Simulation summary

Rh2PtCuAl8 (space group C222); HISS; N(E) within ~0.4 eV of E_F 0.307 states/eV per atom
Ge7Si2Sn3 (space group C2, #5), V_Ge^0 center (site 4 of 6), 36-atom supercell; r2SCAN+SOC; N(E) within ~0.4 eV of E_F 0.162 states/eV per atom
Ir2O6Sr (space group P-31m, #162); r2SCAN; N(E) within ~0.4 eV of E_F 0.583 states/eV per atom; spin polarization near E_F 10.22 %; largest on-site spin moment 0.597 μB
Nb11W (space group Immm, #71), V_Nb^0 center (site 5 of 5), 36-atom supercell; GAM; N(E) within ~0.4 eV of E_F 1.309 states/eV per atom